DFT results

With HSE06+D3, we obtain for a 2D form of calcium iodide [R-3m, no. 166] (1-layer slab) a cleavage energy of 0.11 J/m2.
With r²SCAN, we obtain for a neutral H interstitial in Co3PdN [Pm-3m] (35-atom cell) a density of states within about 0.4 eV of the Fermi level of 0.619 states/eV per atom, a spin polarisation near the Fermi level of -74.89 %, a net spin moment of the cell of 38.38 μB and a largest spin moment on one atom of 1.783 μB.
Calculations on a 2D form of ordered Sb2Se1.5Te1.5 with LDA yield a computed widest gap near the Fermi level of 0.539 eV and a computed gap between filled and empty levels of 0.539 eV.
With r2SCAN+D3(BJ), we obtain for V2NbS6 [Cm, no. 8] a bulk modulus of 49 GPa.
With HSE06, we obtain for Vac_Pt^0 (9-fold site) in Pt3CaP [C2/m, no. 12] (cell size N_atoms = 30) a density of states within about 0.4 eV of the Fermi level of 0.303 states/eV per atom.
With r²SCAN, we obtain for Si_Ir in A15 IrNb3 (with 25% silicon) a density of states within about 0.4 eV of the Fermi level of 0.797 states/eV per atom.
Calculations on a 2D form of Mo4S5Se2Te [Pm, no. 6] (1-layer slab) with rVV10 yield a cleavage energy of 0.45 J/m2.
With GW (G₀W₀@HSE06), we obtain for Ca2Ti2SO5 [Fmm2] a computed band gap of 4.93 eV.